InGaZnO4 (amorphous), O atom (neighbours Ga at 1.85 Å (which has 4 O), In at 2.21 Å (5 O), In at 2.28 Å (5 O), Zn at 2.40 Å (5 O); 3.46 Å from the defect) at an O vacancy holding two H (charge +1; as one H on metal and a hydroxyl; the missing O was bonded to 1 In and 2 Ga; nearest metals Ga at 2.0 Å, Ga at 2.2 Å, In at 2.3 Å, Zn at 2.9 Å and Zn at 3.0 Å) by LAK on r2SCAN geometries (remark: not checked against measurements; a learned potential made the glass; it may ionize in a larger cell; this form is never the stable one in HSE06) => contact hyperfine parameter for O-17 -74.5 MHz, smallest-magnitude principal value of the ¹⁷O hyperfine tensor -68.6 MHz, principal value of A(¹⁷O) with the second-largest magnitude -68.9 MHz, principal value of A(¹⁷O) with the largest magnitude -85.9 MHz